Simulation summary

triclinic ordered Hf0.5Zr0.5O2 in P-1, no. 2 was studied in r2SCAN, where its Δa/a (%) per 1% ΔV/V equals 0.42, its axial strain εb (%) at a volume strain of 1% equals 0.06 and its per cent change in c-axis length for a unit-cell volume change of 1 per cent equals 0.56. tetragonal BeMgSi2P4 in I-4, no. 82 was studied in r2SCAN, where its Δa/a (%) per 1% ΔV/V equals 0.35 and its per cent change in c-axis length for a unit-cell volume change of 1 per cent equals 0.30. Mg2AsN3 in Cmc21 was studied in r2SCAN, where its Δa/a (%) per 1% ΔV/V equals 0.25, its axial strain εb (%) at a volume strain of 1% equals 0.28 and its per cent change in c-axis length for a unit-cell volume change of 1 per cent equals 0.47. olivine Mn2GeS4 was studied in r2SCAN, where its Δa/a (%) per 1% ΔV/V equals 0.39, its axial strain εb (%) at a volume strain of 1% equals 0.39 and its per cent change in c-axis length for a unit-cell volume change of 1 per cent equals 0.22. orthorhombic Ti5Si4 in Pnma, no. 62 was studied in r2SCAN, where its Δa/a (%) per 1% ΔV/V equals 0.32, its axial strain εb (%) at a volume strain of 1% equals 0.34 and its per cent change in c-axis length for a unit-cell volume change of 1 per cent equals 0.33. Within r2SCAN, orthorhombic SrZrF6 (strontium hexafluorozirconate) in Cmme, no. 67 is found to have a Δa/a (%) per 1% ΔV/V of 0.32, an axial strain εb (%) at a volume strain of 1% of 0.11 and a per cent change in c-axis length for a unit-cell volume change of 1 per cent of 0.57. Within r2SCAN, Pd3S in Cmcm is found to have a Δa/a (%) per 1% ΔV/V of 0.00, an axial strain εb (%) at a volume strain of 1% of 0.03 and a per cent change in c-axis length for a unit-cell volume change of 1 per cent of 0.97. Mg3HfZr2N6 in C2/m was studied in r2SCAN, where its Δa/a (%) per 1% ΔV/V equals 0.36, its axial strain εb (%) at a volume strain of 1% equals 0.29 and its per cent change in c-axis length for a unit-cell volume change of 1 per cent equals 0.37.